Calculated properties

Formula; Space group; Case; Theory; Result
Cu2CdGeSSe3; Cm; -; sX-LDA; calculated band gap 1.15 eV
RhNiCu2Al4; C2; Pt substituting for Ni, 1 in 4; DFT (PBEsol); density of states within about 0.4 eV of the Fermi level 0.313 states/eV per atom